| compound | theory | transition-state energy relative to the adsorbed reactant [eV] |
|---|---|---|
| the reaction Al(N(CH3)3)* → Al* + N(CH3)3* on Al-terminated NiAl(100) | RPBE//rev-vdW-DF2 | 0.80 |